First-principles data

* Be<sub>2</sub>ZnTe<sub>3</sub> (Imm2, orthorhombic): r²SCAN+rVV10 magnetic moment 0.0 μB per atom
* Sn<sub>4</sub>Mn<sub>6</sub>HfAs<sub>2</sub> (P6/mmm, hexagonal), double counting: fixed, kelvin: 600: PBEsol+DMFT at 600 K with a fixed double counting smaller of the magnetic-ion shares of the valence and conduction band edge states in DMFT, taken as 0 when no gap exists or a wide band sets it 0.0 %
* Al(NO3)(SeO3)·6H2O (R3): r²SCAN+rVV10 ρ<sub>calc</sub> 2.20 g/cm3, energy relative to competing phases 39 meV/atom, cohesive energy of the solid 3.86 eV per atom
* Ba<sub>5</sub>Nb<sub>2</sub>O<sub>11</sub> (C2, monoclinic): r²SCAN mean atomic volume 16 A^3/atom
* LiBC<sub>3</sub> (Fmmm, orthorhombic): r²SCAN ρ<sub>calc</sub> 2.07 g/cm3, energy relative to competing phases 47 meV/atom, cohesive energy of the solid 6.34 eV per atom, Fermi-level density of states 0.022 per eV per atom
* Rh<sub>2</sub>GdSiB (I4mm, tetragonal): GGA-PBE magnetic moment 0.0 μB per atom
* ZnN<sub>2</sub>H<sub>4</sub> (I-42d, tetragonal): GGA-PBE formation energy from the elements -0.3 eV per atom [measured: ZnN2H4 (I41/acd): formation enthalpy = -35 kcal/mol (powder)]
* BeSiF<sub>6</sub> (R-3, rhombohedral): r²SCAN ρ<sub>calc</sub> 3.43 g/cm3, cohesive energy of the solid 5.04 eV per atom